DFT results

## amorphous In-Zn oxide (In:Zn = 1:1), In atom (with a share of the trapped electrons; neighbours O at 2.12, 2.15, 2.20 and 2.33 Å; nearest metal In at 2.95 Å; 5.94 Å from the defect) at interstitial H (charge -1; as a hydroxyl; nearest metals Zn at 2.2 Å, Zn at 2.4 Å, In at 2.6 Å, In at 2.6 Å and In at 2.7 Å)
HSE06 on r²SCAN geometries results
remark: such values missed their lab check, which had only other elements; a learned potential made the glass; metals trap two of the electrons, and in HSE06 such forms are almost never as stable as charge +1; includes a lasting rearrangement of the glass
quadrupole coupling C_Q of ¹¹⁵In: -110 MHz
field-gradient asymmetry η: 0.49

## amorphous In-Ga-Zn oxide (In:Ga:Zn = 10:1:1), In atom (bonded to 5 O at 2.06 to 2.36 Å), defect-free, quenched sample 3
HSE06 on r²SCAN geometries results
remark: such values missed their lab check, which had only other elements; a learned potential made the glass; the sign means little, as η is near 1
quadrupole coupling C_Q of ¹¹⁵In: 245 MHz

## amorphous InGaZnO4, In atom (bonded to 5 O at 2.09 to 2.22 Å), pristine structure from quench run 5
r2SCAN results
remark: such values missed their lab check, which had only other elements; a learned potential made the glass
quadrupole coupling C_Q of ¹¹⁵In: 271 MHz
field-gradient asymmetry η: 0.82

## a-InGaZnO (In:Ga:Zn = 4:2:3), In atom (bonded to 5 O; 3.15 Å from the defect) at an O vacancy holding one H (charge +1; as H on metal; the missing O was bonded to 2 In and 1 Ga; nearest metals Ga at 1.6 Å, In at 2.1 Å, In at 2.9 Å, In at 3.1 Å and Ga at 3.2 Å)
LAK on r²SCAN geometries results
remark: such values missed their lab check, which had only other elements; a learned potential made the glass
quadrupole coupling C_Q of ¹¹⁵In: 198 MHz